Simulation summary

monoclinic ordered Cs2CuMgGaSe2.5S1.5(1 1 0) surface [C2] by DFT (r2SCAN) (remark: may be polar) -> surface energy 0.3 J/m²